Calculated properties

crystal; symmetry; system; theory; surface energy [J/m²]
tetragonal W₂Tc₃Al intermetallic; P4/mmm; (001)-oriented surface; DFT-r2SCAN; 2.63
(105)-oriented tetragonal magnesium gold germanide Mg₅Au₄Ge surface; P4/mmm; -; DFT-r2SCAN; 0.83